LAK gives monoclinic Ge2TeSe4S2 (space group C2, #5) (-3% [010] uniaxial strain, lateral dimensions fixed) a calculated energy gap of 0.00 eV.
HSE06 gives CaAgIn2 (space group R3m) a calculated energy gap of 0.00 eV.
HSE06 predicts that orthorhombic CrCu3Te2Se2 (space group Cmm2, #35) has a calculated energy gap of 0.00 eV.
OFR2 gives orthorhombic VMo (space group Cmmm, #65) a calculated energy gap of 0.00 eV.
PBE0 gives monoclinic Sn3Ge3Se2Te4 (space group Cm, #8) a calculated energy gap of 0.99 eV.
PBEsol+SOC predicts that rhombohedral CoAl4As4Se (space group R3m, #160) has a calculated energy gap of 0.00 eV.
r2SCAN gives B3N2As (space group P3m1) a calculated energy gap of 0.00 eV.
r2SCAN gives tetragonal LaYCu2O2Te2 (space group P4mm, #99) a calculated energy gap of 1.50 eV.
r2SCAN predicts that orthorhombic PtSi (space group Pnma, #62) (under biaxial strain of +3% in the (100) plane) has a calculated energy gap of 0.00 eV. When unstrained PtSi (B31, Pnma) is measured, the band gap is 0 eV (a metal, no gap).
HSE06 gives hexagonal Sn2CSi (space group P-6m2, #187) a calculated energy gap of 0.00 eV.
vdW-DF2 gives AlSc3Ru2 (space group P4/mmm) (on the lattice of MgSc3Ru2) a calculated energy gap of 0.00 eV.
DD-r2SCANH gives monoclinic MgZn5S4Te2 (space group Cm, #8) a calculated energy gap of 2.47 eV.
HSE06 gives chalcopyrite CuInTe2 (-3% [100] uniaxial strain, lateral dimensions fixed) a calculated energy gap of 1.05 eV. In experiments on unstrained CuInTe2 (chalcopyrite, I-42d), the band gap is 0.95 eV (298 K).
r2SCAN predicts that CdSnS2 (space group R-3m) (on the lattice of PbSnS2) has a calculated energy gap of 0.64 eV.
mBJ gives Li2PbGeSe4 (space group I-42m) a calculated energy gap of 2.22 eV.
HISS gives BaTiAs2 (space group P63/mmc) (+3.6% biaxial strain in the (0001) plane) a calculated energy gap of 0.00 eV.
HISS gives monoclinic SrCaY2Au4Zn4 (space group C2/m, #12) (under biaxial strain of +1.2% in the (001) plane) a calculated energy gap of 0.00 eV.
HISS+SOC gives monoclinic K2PbSTe (space group P21/m, #11) (+3.6% [100]/[010] shear strain) a calculated energy gap of 1.57 eV.
MS1 predicts that Ni4Au (space group R-3m) has a calculated energy gap of 0.00 eV.
B1WC predicts that orthorhombic AgC2N3 (space group Pnma, #62) (+2% (001) biaxial strain, out-of-plane dimension fixed) has a calculated energy gap of 4.93 eV.
r2SCAN predicts that hexagonal LiCaP (space group P-6m2, #187) (keeping the LiSrP lattice) has a calculated energy gap of 0.79 eV.
r2SCAN predicts that tetragonal Tl2PtBr2Cl4 (space group I4/mmm, #139) has a calculated energy gap of 1.50 eV.
evGW0@r2SCAN gives hexagonal WS2 (space group P63/mmc, #194) (keeping the WSe2 lattice) a calculated energy gap of 1.12 eV. Experiment gives unstrained WS2 (P63/mmc) a band gap of 1.35 eV (indirect).
HSE06 predicts that tetragonal Sc2AuIn (space group P4/mmm, #123) has a calculated energy gap of 0.00 eV.
evGW@r2SCAN predicts that luzonite-type InGa3P4 (space group P-43m) has a calculated energy gap of 2.24 eV.
HSEsol predicts that tetragonal La2Rh4ZnGe3 (space group P-4m2, #115) has a calculated energy gap of 0.00 eV.
HSE06 gives trigonal Ba2MgH6 (space group P-3m1, #164) (keeping the Sr2MgH6 lattice) a calculated energy gap of 3.82 eV.
TASK predicts that tetragonal MgCdSi2Sb4 (space group I-4, #82) has a calculated energy gap of 1.42 eV.
M11 predicts that tetragonal In2BP3 (space group I-4m2, #119) (under biaxial strain of -0.5% in the (001) plane) has a calculated energy gap of 5.39 eV.
PBEsol predicts that monoclinic Ba2Cu2STeSe (space group Cm, #8) (under biaxial strain of +1% in the (001) plane) has a calculated energy gap of 0.82 eV.
r2SCAN gives monoclinic CaAuO2 (space group C2/m, #12) (keeping the SrAuO2 lattice) a calculated energy gap of 1.89 eV.
HSE06+D3 gives α-CF4 (space group C2/c, #15) a calculated energy gap of 11.81 eV.